Calculated properties

- SiSn (12.5% Sn)/SiGe (96.875% Ge), (001) orientation, at the in-plane lattice constant of Ge: HSE06 + spin-orbit coupling (remark: the electron barrier from the first layer into the second missed its lab check) VBO (Si0.875Sn0.125 relative to Si0.03125Ge0.96875) -0.444 eV, calculated Eg(Si0.875Sn0.125) 0.733 eV
- In0.375Ga0.625As0.5Sb0.5/InGaSb (37.5% In), (110) orientation, at the in-plane lattice constant of GaSb: HSE06 + spin-orbit coupling VBO (In0.375Ga0.625As0.5Sb0.5 relative to In0.375Ga0.625Sb) -0.363 eV, calculated Eg(In0.375Ga0.625Sb) 0.378 eV
- InGaN (12.5% In)/InAlN (18.75% In), (10−10) orientation, at the in-plane lattice constant of GaN: HSE06 + spin-orbit coupling (remark: this method failed a lab check: barrier for holes) VBO (In0.125Ga0.875N relative to In0.1875Al0.8125N) 0.495 eV
- AlGaN (56.25% Al)/InAlN (18.75% In), (0001) orientation, at the in-plane lattice constant of GaN: HSE06 + spin-orbit coupling (remark: this method failed a lab check: barrier for holes) VBO (Al0.5625Ga0.4375N relative to In0.1875Al0.8125N) 0.070 eV